Calculated properties

crystal & system & functional & remark & transition-state energy relative to that on the clean surface, both referenced to the gas phase [eV] \\
\hline
the reaction CH3CH2OH* → CH3CH2O* + H* on Mo(110) precovered with 2.3 acac per nm² & 1.75 nm² cell, acac: acetylacetonate & optB88-vdW//rev-vdW-DF2 & the same calculation in rev-vdW-DF2 missed its lab check on clean surfaces' barriers; the layer has a lower arrangement that the search missed; the barrier may be too high, as the path starts above the reactants' lowest state; the clean surface's cell may differ in width & 0.43 \\
reaction Ru(cymene)(tmm)* + O* → Ru(cymene)* + CH2C(CH2)CH2O* on Ru(0001) precovered with 5.0 O per nm² & 1.59 nm² cell, cymene: p-cymene, tmm: trimethylenemethane & RPBE//rev-vdW-DF2 & the clean surface's value is doubtful; DFT didn't follow the whole path; the clean surface's cell may differ in width; it binds differently on the clean surface & 1.02 \\
the reaction Ir(acac)(CO)2* → Ir(CO)2* + acac* on Ir(111) precovered with 15.5 Zn per nm² & 1.61 nm² cell, acac: acetylacetonate & rev-vdW-DF2 & this method missed its lab check on clean surfaces' barriers; DFT didn't follow the whole path; it binds differently on the clean surface & 1.70 \\